First-principles data

At the r2SCAN meta-GGA level, trigonal Ca2CdTe3 in P-3m1 shows a volume of 31.1 A^3/atom. At the r2SCAN meta-GGA level, tetragonal Ag2BeGeTe4 in I-4 shows a ΔEf of -0.19 eV atom⁻¹. According to r2SCAN meta-GGA, cubic NbNi (210) in Fd-3m (no spin) has a surface energy σ of 2.59 J m-2. At the r2SCAN meta-GGA level, hexagonal LaPt4Cu (0001) in P-6m2 shows a surface energy σ of 1.73 J m-2. According to r2SCAN+U, with HSE06's ε∞, triclinic Bi17W3O33 in P1 has a highest Γ-point phonon frequency including LO–TO splitting of 854 cm^-1 and a largest principal refractive index of 2.53. At the r2SCAN+U level, orthorhombic Ca2Cu3O5 in Cmmm shows a crystal density of 4.94 g/cm³ and a ΔE vs. competing phases of 29 meV per atom. According to r2SCAN+rVV10, pyrite-type CdSe2 has a shear modulus of elasticity of 23 GPa and a Young's modulus (Y) of 60 GPa. According to r2SCAN with the gap of HSE06, with independent particles, monoclinic VMoO5F in Pc (gap: HSE06, wavelength: 248, period: 100, width: 30, height: 150) has a thin-film refractive index (n) at λ = 248 nm of 3.01 and an extinction coefficient κ of the film at a wavelength of 248 nm of 1.27. According to r2SCAN meta-GGA, the (01-12) surface of Na4Li2O in P-3m1 (remark: perhaps lowered by a distortion) has a surface energy σ of 0.15 J m-2. At the linear response in r2SCAN level, ScTa4C4 in I4/m shows a r2SCAN electron-phonon coupling strength of 0.21. At the HSE06, with r2SCAN's spin-orbit correction level, MgGe4S2 in R-3m (wavelength: 850, thickness: 1500, diameter: 30, bias: 3, gap: HSE06, bands: hse06, electron mobility: 640, hole mobility: 277) (remark: with an input set by hand) shows a calculated photodiode Eg of 1.13 eV. At the HSEsol level, tetragonal CuBe2BS4 in I-4 shows a ΔEf of -0.83 eV atom⁻¹. According to r2SCAN meta-GGA, rhombohedral HoTaC2 in R-3m has a crystal density of 11.84 g/cm³, a ΔE vs. competing phases of -60 meV per atom and a N(EF) of 0.14 per eV per atom. At the r2SCAN meta-GGA level, monoclinic TiGe7O16 in P2 shows a magnetic moment per atom of 0.00 μB per atom. According to r2SCAN, for the best-conducting or the mean polarisation, trigonal BSb3N in P321 (wavelength: 633, thickness: 10) (remark: above a zero of ε1 at 5.14 eV that is too damped to count) has a lowest plasmon energy (best-conducting or mean polarization) of 12.06 eV. At the Boltzmann equation in PET-MAD, on a structure that the potential relaxed and DFT didn't level, orthorhombic BeSiP2 in Pmc21 (temperature: 300) shows a ratio of coherences' conductivity κC to total lattice thermal conductivity at 300 K (Boltzmann equation, machine-learned force field) of 0.04 %, a relative contribution of four-phonon processes to the scattering of heat-carrying modes at 300 K, from the Boltzmann transport equation with a machine-learned potential of 5.2 %, a phonon mean free path at 50% cumulative lattice thermal conductivity at 300 K (BTE, machine-learning potential) of 307.0 nm, a BTE-calculated a-axis lattice thermal conductivity κL at T = 300 K using a machine learning potential (MLP) of 136.91 W/(m·K), a b-axis lattice thermal conductivity at 300 K (machine-learned interatomic potential, phonon BTE) of 98.19 W/(m·K) and a κL along c at 300 K (MLIP-BTE) of 96.72 W/(m·K). At the r2SCAN meta-GGA level, Sc2TcAu in P4/mmm shows a magnetic moment per atom of 0.00 μB per atom. According to r2SCAN meta-GGA, tetragonal BeMoO4 in I-4 has a magnetic moment per atom of 0.00 μB per atom. According to phonons alone in PBEsol, at 300 K, tetragonal YB2C2 in P4/mbm has an electron mean free path at 300 K of 11.2 nm. According to r2SCAN meta-GGA, hexagonal Ag3Sn in P63/mmc has an rms electron velocity at the Fermi level of 10.44 10⁵ m/s, a plasma frequency ωp along a of 6.11 eV, a plasma frequency along the b axis of 6.11 eV and a plasma frequency along the c axis of 6.51 eV. At the r2SCAN+rVV10 with independent particles and HSE06's gap level, monoclinic BaNbF7 in P21/m (gap: HSE06, wavelength: 589, thickness: 500) shows a difference in optical absorption threshold between polarizations of 0.10 eV, an α(589 nm) of 0.00 per μm, a theoretical maximum solar cell efficiency for a film 500 nm thick of 0.0 %, an independent-particle electronic dielectric constant of 2.57 and an Abbe number Vd of 65.5. At the r2SCAN+U level, Ba4SrFeSb2O12 in Fmm2 shows a volume of 14.8 A^3/atom. At the the Boltzmann equation for a metal (on r2SCAN's electron-phonon coupling, with PBEsol's spin-orbit correction) level, tetragonal OsIr3Al4 in P4/mmm shows an electron λ_mfp (300 K, r2SCAN, any SOC correction applied) of 48.5 nm, a r2SCAN electron-phonon resistivity at 300 K, SOC-corrected where applicable of 3.70 μΩ cm, a 300 K resistivity of 8-nm-wide square nanowires from r2SCAN, corrected for spin-orbit interaction where applicable of 21.9 μΩ cm, an electron Drude lifetime τD at T = 300 K from r2SCAN, with spin–orbit correction if any of 48.1 fs, a maximum-to-minimum directional resistivity ratio from r2SCAN with any spin-orbit coupling correction of 1.01 and a lowest principal value of ρe-ph at 300 K from r2SCAN with any correction for spin-orbit interaction of 3.67 μΩ cm. At the r2SCAN+U+rVV10 level, cubic NiO2 in Fd-3m shows a shear modulus of elasticity of 73 GPa and a Young's modulus (Y) of 185 GPa.